layered hexagonal phase of AlN containing zinc at 8.33% and hafnium at 8.33% of the cation sites, constrained to stay flat, in-plane cell vectors of the wurtzite phase's (0001) plane scaled by +2% biaxial strain, one special quasi-random Al40Zn4Hf4N48 cell by r2SCAN meta-GGA (remark: not checked against measurements) -> ΔE vs. wurtzite film 235.3 meV per formula unit
layered hexagonal phase of AlN containing magnesium at 8.33% and silicon at 8.33% of the cation sites, constrained to stay flat, in-plane cell vectors of the wurtzite phase's (0001) plane scaled by +2% biaxial strain, one special quasi-random Al40Mg4Si4N48 cell by r2SCAN meta-GGA (remark: not checked against measurements) -> ΔE vs. wurtzite film 284.4 meV per formula unit